2H-WSSe in P63mc, sheet, 1 layer; r2SCAN (remark: doubtful); harmonic mean of the directional hole effective masses 0.442 m₀